With hybrid DFT (HSE06), we obtain for a near-interface Ga vacancy with 2 added H in an amorphous Al2O3/amorphous InGaZnO4 stack (at a depth of 2.2 Å in amorphous InGaZnO4 from interface 1) (remark: one site in one model; an unsure charge correction; the passivant doesn't stay bonded at the defect; includes a wider rearrangement of the stack; not checked against measurements) a BE (positive if bound) vs. 2 separate interstitial H 4.7 Å into a-InGaZnO4, E_F set at the a-InGaZnO4 CBM of 1.03 eV.